Crystal	Space group	Case	Functional	Remark	Result
WMoO6	I4/mmm	+0.75% biaxial strain in the (100) plane	SevenNet-l3i5 (machine-learned potential)	-	strain energy 1.852 meV atom⁻¹; mean in-plane stress (negative in compression) 2.743 GPa
WZrSe4	P3m1	-	SevenNet-0 (machine-learned potential)	doubtful: it includes the strain energy of another functional's geometry	ΔE_f -0.9 eV/atom
bcc Pt	-	-	r²SCAN	doubtful	average DOS within approximately ±0.2 eV of the Fermi level 0.913 states/eV per atom; energy relative to hcp 48.79 meV atom⁻¹
trigonal HfWCN	No. 156	-	LDA	-	atomic volume 11 Å³ per atom
rhombohedral WTiCSi	No. 160	-	GGA-PBEsol	-	average DOS within approximately ±0.2 eV of the Fermi level 0.737 states/eV per atom; avg. Fermi velocity v_F 3.947 10⁵ m/s
monoclinic Sr2HfTaO6	No. 12	-	MACE-MPA-0 (machine-learned potential)	-	isotropic shear modulus μ (Hill approximation) 48.04 GPa; aggregate Young's modulus Y (VRH) 130.8 GPa; Hill-averaged Poisson ratio 0.361; longitudinal wave speed c_L in a polycrystal 5.373 km/s; transverse sound velocity v_t of the polycrystalline aggregate 2.502 km/s; Debye temperature from elastic wave velocities 351.0 K
tetragonal Ti2CN	No. 123	pressurized to 8 GPa	LDA	-	atomic volume 9 Å³ per atom
trigonal ZnGeN2	No. 156	+2.25% biaxial (0001) strain at constant perpendicular cell length	PET-OMat-S+D3(BJ) (machine-learned potential)	-	strain energy 13.13 meV atom⁻¹; mean in-plane stress (negative in compression) 7.582 GPa